Calculated properties

compound	symmetry	system	theory	remark	result
freestanding (111)-oriented brookite (Pbca) TiO2 film 4 cation layers thick	-	reference cell for hkl: 9.2 × 5.4 × 5.1 Å, adsorbate loading per face: 7 H2O per 74 Å²	r²SCAN on r²SCAN+rVV10 geometries	not checked against measurements; some molecules are loosely bound and turn easily; sensitive to the arrangement of H	vacuum-level difference ΔE_vac between the two sides (absolute value) 0.02 eV
(0001)-oriented wurtzite Al0.67Sc0.33N between short-circuited titanium-terminated TiN(111) electrodes	-	8 cation planes thick, ordered alloy with zigzag chains of the rarer cation, rock-salt TiN strained to fit the film, abrupt single-domain model, polarized from bottom to top, with one N vacancy in the outermost layer at the top interface, one per 55 Å², neutral cell	r²SCAN+rVV10	not checked against measurements; the electrode is strained by up to 5.6%	relaxed d_min(vac–Sc) 2.24 Å; relaxed d_min(vac–Al) 1.99 Å
amorphous gallium zinc oxide with an atomic Ga:Zn ratio of 2:1	-	O atom (bonded to 3 Ga; 2.94 Å from the defect) at an O vacancy holding one H (charge +1; as H on metal; the missing O was bonded to 3 Ga; nearest metals Ga at 1.6 Å, Ga at 2.2 Å, Ga at 2.7 Å, Zn at 3.2 Å and Ga at 3.5 Å)	HSE06 on r²SCAN geometries	such values missed their lab check; a learned potential made the glass	¹⁷O quadrupolar coupling constant C_Q 5.76 MHz
wet-etch step in which H3PO4 in water breaks the Si-N bond of the SiCN cluster model SiF3-N(CH3)SiH3	-	microsolvated by 3 extra waters, 1 mol/L etchant, associative route, not the most favorable path found	ωB97M-V/C-PCM//B3LYP-D4	this method missed its lab check; rough, as a constrained structure stands in for a saddle; ωB97M-V's Si-N barriers are far below those from measured etch rates	effective activation Gibbs energy at 25 °C (maximum rise above the lowest preceding minimum, reactants included) 50.8 kJ mol⁻¹
pristine InP(110)	-	O atom (bonded to H and C) of intact adsorbed HCOOH, adsorption density 0.68 nm⁻²	r²SCAN ΔSCF on r²SCAN+rVV10 geometries	not checked against measurements	initial-state part of the O 1s BE shift, referenced to O bonded to H and C in gaseous HCOOH 0.63 eV
SiO2 on the polar planes of SiC (4H polytype)	-	C atom (bonded to 4 Si at 1.85 to 2.14 Å; 3.0 Å from the defect's centre; 3.9 Å into the 4H-SiC from the interface at the Si face (0001) of 4H-SiC) at a C vacancy (charge -2; 6.4 Å into the 4H-SiC from the interface at the Si face (0001) of 4H-SiC) in a stack	HSE06	one small model of the interface	ground-state IAO charge of C -1.07 e
quartz (silicon(IV) oxide)	P3221	(Zr_Si–O_i) defect complex, charge -1, spin 1/2, about C1 symmetry, nucleus: O with 2 Si at 1.59 to 1.62 Å, 2.57 Å from the atom with the most spin	DD-PBE0 on HSE06 geometries	-	isotropic ¹⁷O HFCC -13.9 MHz; ¹⁷O anisotropic HFCC A_aniso (A∥ = A_iso + 2A_aniso) -2.79 MHz; CQ(¹⁷O) -5.69 MHz; spin-up minus spin-down electron count in the atom's Voronoi cell 0.015 electrons
reactant complex of the gas-phase reaction CoCp(CO)2 + Si(OCH3)(OSiH3)3 → Co(CH3O)(CO)2 + Si(OSiH3)3(cyclo[CHCHCHCHCH])	-	singlet; second reactant: a molecular model of a methoxy group; surface modeled: silica	PBE0-D3(BJ)//ωB97X-D3(BJ)	not checked against measurements	H_rel (298 K, separated reactants as zero) -25.2 kJ mol⁻¹
TiN(111) slab capped by a complete layer of NH in place of the next N plane	-	adsorbed product of the step N-H* + BCl3 → N-BCl2* + HCl, adsorption density 1.08 nm⁻²	r²SCAN on r²SCAN+rVV10 geometries	an idealized termination; the product may have lower forms	work function with the adsorbate present 3.61 eV
In-Ga-Zn oxide (amorphous, 2:1:3 metal atomic ratio)	-	Zn atom (bonded to 3 O; to 4 O without the defect; 2.43 Å from the defect) at interstitial H (charge -1; as a hydroxyl; nearest metals Zn at 2.1 Å, Zn at 2.3 Å, Zn at 2.4 Å, In at 2.5 Å and In at 2.7 Å)	r2SCAN	not checked against measurements; a learned potential made the glass; the structure isn't a minimum in HSE06; metals trap two of the electrons, and in HSE06 such forms are almost never as stable as charge +1; includes a lasting rearrangement of the glass; without the cell's charged background, about 0.2 eV higher per unit of positive charge; with the core hole its sign may differ	initial-state chemical shift of the Zn 1s binding energy from its mean in the defect-free film 0.72 eV; initial-state Zn 1s core-level binding energy shift relative to the same atom in the defect-free structure 0.84 eV
AlN (aluminium nitride)	-	(Ca_Al–Ge_Al) defect complex, charge +1, spin 1/2, about C1 symmetry, nucleus: N with 3 Al at 1.90 to 1.94 Å and 1 Ca at 2.21 Å, with the most spin	HSE06	-	¹⁴N isotropic hyperfine coupling constant 24.0 MHz; axial part b of the ¹⁴N hyperfine interaction (A∥ = a_iso + 2b) 36.1 MHz; CQ(¹⁴N) 5.16 MHz; quadrupolar asymmetry parameter ηQ 0.02; spin-up minus spin-down electron count in the atom's Voronoi cell 0.760 electrons; s-orbital spin population in the atom's PAW sphere 0.018 electrons
amorphous indium gallium oxide with an atomic In:Ga ratio of 1:5	-	O atom (bonded to 3 Ga; 2.68 Å from the defect) at an O vacancy with two H 3.9 and 4.1 Å away (charge 0; as two H on metals; the missing O was bonded to 3 Ga; the metals nearest to the vacant site are Ga at 2.1 Å, Ga at 2.1 Å, Ga at 2.8 Å, Ga at 2.9 Å and Ga at 2.9 Å)	r2SCAN	such values missed their lab check; a learned potential made the glass; includes a lasting rearrangement of the glass	¹⁷O quadrupolar coupling constant C_Q 5.80 MHz; ηQ 0.08
β-gallium sesquioxide	-	point defect Be_Ga, q = +1, S = 1, 4-coordinate Ga site, mean Ga–O distance 1.84 Å, near-C1 symmetry	HSE06	a lower, rearranged state exists	N↑ − N↓ summed over all Be atoms -0.01 electrons; N↑ − N↓ summed over all Ga atoms -0.04 electrons; N↑ − N↓ summed over all O atoms 2.05 electrons
HfZrO4	Pc	Ta on Hf's site next to a vacancy of Zr, polar orthorhombic phase, Hf and Zr in alternate (001) planes, charge -3	r2SCAN	-	atoms-in-molecules (AIM) charge of one oxygen atom 1.2 Å from the defect's center -1.15 e; atoms-in-molecules (AIM) charge of one oxygen atom 2.0 Å from the defect's center -1.29 e; atoms-in-molecules (AIM) charge of one oxygen atom 2.3 Å from the defect's center -1.21 e; q_Bader(O) for one atom 2.7 Å from the defect center (lower of 2 distinct values at this distance) -1.34 e; partial charge q from Bader analysis of one O atom 2.7 Å away from the defect center, the higher in signed value of 2 types there -1.26 e; atoms-in-molecules (AIM) charge of one oxygen atom 2.9 Å from the defect's center -1.33 e
gas-phase TS for protolytic formation of ZrBrF3 from ZrF4 and HBr with release of HF	-	reaction path with 2S+1 = 1	ωB97X-D3(BJ)	-	imaginary frequency magnitude 507 cm⁻¹; Hirshfeld partial charge summed over the first reactant's atoms -0.06 e
amorphous In-Ga-Zn oxide (In:Ga:Zn = 3:2:1)	-	O atom (bonded to 2 In and 1 Ga; 2.62 Å from the defect) at interstitial H (charge -1; as H on metal; nearest metals In at 1.9 Å, In at 1.9 Å, Zn at 2.3 Å, In at 2.7 Å and Ga at 3.3 Å)	HSE06 on r²SCAN geometries	such values missed their lab check; a learned potential made the glass; usually not the lowest form at this charge	¹⁷O quadrupolar coupling constant C_Q 4.50 MHz
β-Si3N4(0001) surface with 6.0 F atoms and 6.0 NH groups per nm²	-	etch step (*N)2(*NH)SiF + HF(g) + NH3(g) → (*N)(*NH)SiF2 + *NH + NH3(g) (HF breaking the Si-N back bond (to *N), with NH3 as the proton's relay), in-plane cell area of 1.50 nm²	HSE06-D3(BJ)//r²SCAN+rVV10	one edge is a state of the slab's back; the product has a lower form	computed thin-slab band gap including surface states after the reaction step and removal of any gaseous product 5.03 eV; position of the slab's highest occupied electronic level after the step and loss of any gaseous product (vacuum level set to zero) -6.92 eV; vacuum-aligned lowest unoccupied level of the product slab, free of gaseous products -1.89 eV
V_O–2H complex near the a-Al2O3/β-Ga2O3(-201) interface	-	depth 3.3 Å in β-Ga2O3 (from interface 1)	TASK	one site in one model; one charge is only metastable; includes a wider rearrangement of the stack; its depth differs with its charge; the same calculation in HSE06 missed its lab check	(+2/+1) charge transition level above the VBM of β-Ga2O3 4.86 eV
amorphous Ga-Zn oxide (Ga:Zn = 5:1)	-	Zn atom (bonded to 4 O; 3.38 Å from the defect) at an O vacancy (charge +2; the missing O was bonded to 2 Ga and 1 Zn; nearest metals Zn at 2.1 Å, Ga at 2.4 Å, Ga at 2.6 Å, Ga at 2.9 Å and Ga at 3.2 Å)	LAK on r²SCAN geometries	such values missed their lab check; a learned potential made the glass	zinc-67 quadrupolar coupling C_Q 43.4 MHz
Ge (germanium)	-	point defect Co_Ge, at the measured lattice, charge -1, spin 1, about C3v symmetry, nucleus: Ge with 4 Ge at 2.45 to 2.47 Å, 3.97 Å from the atom with the most spin, mean of 3 alike	HSE06	sensitive to the k-mesh	spin-up minus spin-down electron count in the atom's Voronoi cell -0.006 electrons; s-orbital spin population in the atom's PAW sphere 0.003 electrons; local p-channel spin population (PAW-sphere projection) -0.005 electrons; atomic d spin population ρd (PAW sphere) -0.001 electrons
the aqueous oxidation of the Si-H bond of Si(GeH3)3-H (a cluster model of SiGe) by H2O2 with F⁻	-	3 further explicit waters, etchant at 1 mol/L, its parts already together, an alternative to the lowest path found, multistep oxidation	LC-ωPBE-D3(BJ)/SMD//B3LYP-D4	this method missed its lab check	effective activation Gibbs energy at 25 °C (maximum rise above the lowest preceding minimum, reactants included) 158.2 kJ mol⁻¹
bare (110)-oriented Mo	-	band of the antisymmetric stretch of H bonded to Mo and Si (mixed with the symmetric stretch of H bonded to Mo and Si; 2 modes per cell) at the reacting site after the step SiH4 → SiH3* + H*, simulation cell of 1.1 nm²	PBEsol	such values missed their lab check in r2SCAN+rVV10; the product may have lower forms	ω_harm (intensity-weighted mean) 903 cm⁻¹
gaseous Cr(CO)5(NCMe)⁺	-	doublet, cation of: (acetonitrile)pentacarbonylchromium	ωB97X-D3(BJ)	-	zero-point energy 2.416 eV
complex between the products RhBrCl2 and HCl of the gas-phase RhCl3 + HBr protolysis	-	multiplicity: singlet	PW6B95-D3(BJ)//ωB97X-D3(BJ)	not checked against measurements; a ground state's spin is unsure	H_rel (298 K, separated reactants as zero) -72.3 kJ mol⁻¹
amorphous indium hafnium zinc oxide (In:Hf:Zn = 3:1:2 in atomic ratio) with interstitial hydrogen	-	145-atom supercell, sample 4	HSE06 (relaxed in HSE06) + transition-state theory with r²SCAN prefactors	a learned potential made the glass; the activation energy is too high, to judge by measurements on In-Ga-Zn oxides	common logarithm of the defect's diffusion coefficient in cm² s⁻¹, charge state +1, 100 °C -18.3; common logarithm of the defect's diffusion coefficient in cm² s⁻¹, charge state +1, 200 °C -14.9; common logarithm of the defect's diffusion coefficient in cm² s⁻¹, charge state +1, 300 °C -12.8; common logarithm of the defect's diffusion coefficient in cm² s⁻¹, charge state +1, 400 °C -11.2
O vacancy near the interface of amorphous Al2O3 on the (001) surface of bixbyite In2O3	-	0.1 Å into the bixbyite In2O3 from interface 2, at a site bonded to 1 Al + 2 In	HSE06	one site in one model; this method missed its lab check	Hubbard U of the defect level, U_eff, with q = +1 as the middle charge state -0.54 eV
HfO2 (hafnium(IV) oxide)	Pca21	(La_Hf–H_i) defect complex, charge 0, C1 symmetry, local vibrational mode: the highest of 2, mainly a stretch of O-H	r2SCAN	-	harm. freq. 3583 cm⁻¹; harmonic vibrational frequency of the deuterated defect (H → D) 2604 cm⁻¹; harmonic vibrational frequency with ¹⁸O substituted for ¹⁶O at an O site 0.97 Å from the defect H atom 3572 cm⁻¹
SiO2-covered Si(110)	-	Si dangling bond (backed by two O and one Si) with added SH (charge 0; 2.1 Å into the amorphous SiO2 from the interface; nearest its centre are S at 0.8 Å, H at 1.2 Å and Si at 1.5 Å) in a stack	PBEsol on HSE06 geometries	atoms' shifts narrowly missed their lab check; one small model of the interface	initial-state Si 2p binding energy shift due to the defect, for a single atom 1.5 Å from the defect centre 0.43 eV; initial-state O 1s binding energy shift due to the defect, for a single atom 2.2 Å from the defect centre 0.14 eV; initial-state O 1s binding energy shift due to the defect, for a single atom 2.7 Å from the defect centre 0.19 eV; initial-state O 1s binding energy shift due to the defect, for a single atom 3.0 Å from the defect centre 0.08 eV; defect-induced ΔEB(Si 2p) (initial state, averaged over 2 atoms 3.1 Å from the defect center) 0.12 eV; defect-induced ΔEB(O 1s) (initial state, one atom 3.5 Å from the defect center, 3rd highest of 3 distinct values there) -0.15 eV
the first transition state in the aqueous cleavage of the Si-C bond of Si(OH)3-CH3 (a cluster model of a low-k organosilicate) by HF2⁻	-	1 further explicit water, etchant at 1 mol/L, associative path; at this point: Si-F forms	ωB97M-V/SMD//B3LYP-D4	-	Si-C Wiberg bond order (bond to the leaving group) 0.78; IAO-derived charge of the silicon center 1.82 e; q_IAO(leaving C) -0.93 e; Si-F Wiberg bond order (forming bond) 0.21
In2O3 in the amorphous state	-	O atom (neighbours In at 2.11 Å (which has 6 O), In at 2.11 Å (6 O), In at 2.27 Å (6 O), In at 2.64 Å (6 O)), melt-quench model no. 5, without defects	HSE06 ΔSCF on r²SCAN geometries	not checked against measurements; a learned potential made the glass	ΔBE(O 1s) relative to the O mean in the defect-free film -0.14 eV
monoclinic zirconium(IV) oxide	-	(Sc_Zr–H_i) defect complex, charge -1, spin 1/2, about C1 symmetry, nucleus: Zr with 7 O at 2.13 to 2.26 Å, with the most spin	PBEsol on HSE06 geometries	hardly checked against measurements for such a metal; this charge is never the stable one; much of the isotropic part may be the PAW potential's error; the isotropic part is numerically unsure by about 3 MHz; the orbital term is left out, and may be large; the isotropic part lacks core polarization	⁹¹Zr isotropic hyperfine coupling constant 35.9 MHz
MgSiO3 in the amorphous state	-	reaction Si-O + H2 → Si-H + H-O of one molecule with one Si-O bond, attack at Si with 4 O nearest neighbors, breaking a typical 1.73 Å bond to O, which has 2 Si and 1 Mg neighbors and bond angles of 94° and 158° with that bond	r²SCAN+rVV10	a learned potential made the glass; other bonds change too	zero-point vibrational energy correction to the reaction energy (isolated molecule and bare glass as reactants) 0.27 eV